r²SCAN+rVV10 run on Gd2Te5 (Cmcm) finished: enthalpy of formation = -1.2 eV/atom
r²SCAN run on Nd2Zn15Ge2 (R-3m) finished: enthalpy of formation = -0.2 eV/atom